DFT results

Within HSE06+D3(BJ), a neutral Mo monovacancy (v<sub>Mo</sub>) (next to 6 S) in VMoS<sub>3</sub>Se [No. 156] (36-atom supercell) is found to have a density of states within about 0.4 eV of the Fermi level of 0.062 states/eV per atom, a spin polarisation near the Fermi level of 31.29 %, a net spin moment of the cell of 6 μB and a largest spin moment on one atom of 1.123 μB. The (110) surface of NiAu4Cu5 [P4/mmm] (6.2 Å film) was studied in PBEsol, where its surface energy equals 1.58 J/m². Phosphorus-site silicon (site 1 of 2) in sodium yttrium pyrophosphate [P21, #4] (site fraction 1/8) was studied in HSE06, where its lattice constant a equals 7.165 Å, its lattice constant b equals 5.316 Å, its lattice constant c equals 8.784 Å, its mean distance from the doped site to its 4 nearest neighbours equals 1.617 Å and its change in volume per atom equals 0.227 %. Within PBEsol, the (001) surface of PtGeTe [P213] (12.5 Å film) is found to have a surface energy of 0.92 J/m². The (100) surface plane of NiPtW [No. 107] (thickness t = 6.8 Å) was studied in vdW-DF-cx, where its work function equals 4.62 eV. YSrO<sub>2</sub>I [No. 107] was studied in MACE-MPA-0+D3(BJ) (machine-learned potential), where its volume equals 22.2 Å³ per atom. Within PBEsol, Al<sub>3</sub>Zn<sub>3</sub>AsP<sub>2</sub>S<sub>3</sub> [No. 8] is found to have a mean distance from As to its 4 nearest neighbours of 2.409 Å and a mean distance from P to its 4 nearest neighbours of 2.336 Å. Within HSE12s, the (100) surface plane of InZr<sub>5</sub> [No. 65] (thickness t = 4.4 Å) is found to have a work function of 3.54 eV. NiTi<sub>2</sub> [No. 140] was studied in SevenNet-0 (machine-learned potential), where its energy of formation equals -0.38 eV per atom. In the lab, NiTi2 (Fd-3m) shows a formation enthalpy of -83.68 kJ/mol (298 K). YAcNa<sub>2</sub>S<sub>4</sub> [No. 10] was studied in r2SCAN, where its lattice constant a equals 7.077 Å, its lattice constant b equals 4.166 Å and its lattice constant c equals 7.247 Å. The (100) surface plane of V<sub>2</sub>HfCaO<sub>8</sub> [No. 119] (thickness t = 3.5 Å) was studied in HSE06, where its electron affinity equals 3.83 eV. Within r2SCAN, a neutral Se antisite on the Sn site (Se<sub>Sn</sub>) (next to 2 S and 2 Se) in a sheet of Sn<sub>3</sub>Se<sub>3</sub>S (28-atom supercell) (remark: doubtful) is found to have an electron affinity of 4.93 eV. A neutral O monovacancy (V<sub>O</sub>) (site 2 of 3) in InLa<sub>3</sub>O<sub>3</sub> [No. 12] (28-atom supercell) was studied in HISS+SOC (remark: doubtful), where its density of states within about 0.4 eV of the Fermi level equals 0.170 states/eV per atom. Within PBEsol, the (0001) surface plane of Mo<sub>3</sub>RbSe<sub>3</sub> [No. 176] (thickness t = 4.5 Å) is found to have a calculated band gap of 0.15 eV. A substitutional Sc impurity at the Zr site (Sc<sub>Zr</sub>) (site 3 of 3) in Zr<sub>3</sub>SSe<sub>3</sub>Te<sub>2</sub> [No. 156] (1/12 substitution) was studied in rMS-RPBEl (remark: doubtful: it includes the strain energy of another functional's geometry), where its substitution energy equals 0.04 eV. Within r2SCAN, a (110) thin film of FeSi<sub>2</sub> (t ≈ 8 Å, outermost Fe atoms replaced with Mn) (remark: doubtful) is found to have a work function of 4.34 eV. Pb<sub>3</sub>Zr<sub>5</sub> [No. 193] was studied in vdW-DF-C09, where its density of states within about 0.4 eV of the Fermi level equals 0.722 states/eV per atom. Within r2SCAN, Ni<sub>6</sub>ZrSi<sub>4</sub> [No. 187] (remark: doubtful: the average over energy may be far from the value at the Fermi level itself, and can even change the other way) is found to have a density of states within about 0.4 eV of the Fermi level of 0.479 states/eV per atom. The (010) surface plane of CrWO<sub>4</sub> [No. 65] (thickness t = 10.0 Å) was studied in PBEsol+DMFT (remark: not the ground state), where its calculated band gap equals 0.00 eV. Within HSE06, Lu substituting for La in LaY2AlO6 [Pmn21] (1 in 4) is found to have a calculated widest gap near the Fermi level of 5.035 eV and a calculated gap between filled and empty levels of 5.035 eV. The (100) surface plane of ZrS [No. 129] (thickness t = 8.9 Å) was studied in r²SCAN+SOC, where its density of states within about 0.2 eV of the Fermi level equals 0.623 states/eV per atom. The (100) surface plane of VY<sub>2</sub>AsO<sub>8</sub> [No. 119] (thickness t = 7.1 Å) was studied in r2SCAN, where its electron affinity equals 3.95 eV. Within SG4, a two-dimensional structure of MoW<sub>2</sub>S<sub>4</sub>Te<sub>2</sub> [No. 8] (layer count 1) is found to have a hole mass (harmonic mean over directions) of 5.888 m_e. Within PBEsol, the (110) surface plane of Fe<sub>5</sub>Ta<sub>4</sub>Sc [No. 123] (thickness t = 4.3 Å) is found to have a net moment of 0.08 μB per atom. Within HSE06, a neutral Ni antisite on the Si site (Ni<sub>Si</sub>) in Ni<sub>9</sub>CeSi<sub>2</sub> [No. 141] (24-atom supercell) is found to have a density of states within about 0.4 eV of the Fermi level of 0.574 states/eV per atom. NbZr<sub>4</sub>N<sub>4</sub> [No. 87] was studied in HSE06, where its density of states within about 0.2 eV of the Fermi level equals 0.248 states/eV per atom. Within r²SCAN+D3(BJ), MgZr3C2 [P63/mmc] is found to have a density of states within about 0.4 eV of the Fermi level of 0.516 states/eV per atom. The (001) surface plane of MoTi<sub>3</sub>C<sub>3</sub> [No. 63] (thickness t = 4.3 Å) was studied in HSE12s (remark: doubtful: it includes the strain energy of another functional's geometry), where its surface energy equals 1.94 J/m². Within PET-OMat-S (machine-learned potential), ScAgZn2 [Fm-3m] is found to have a volume of 16.9 Å³ per atom. Within v2-sregTM, GaInCdSe<sub>2</sub>Te<sub>2</sub> [No. 5] is found to have a calculated widest gap near the Fermi level of 1.277 eV and a calculated gap between filled and empty levels of 1.277 eV. Within PBEsol, a neutral Rh vacancy (next to 8 Al, 2 Co and 4 Rh) in RuRh3Co2Al6 [P4/mmm] (48-atom cell, from the pure elements) is found to have a defect formation energy of 2.52 eV. Within r2SCAN, ZrHfK<sub>2</sub>O<sub>6</sub> [No. 8] is found to have an energy of formation of -2.75 eV per atom.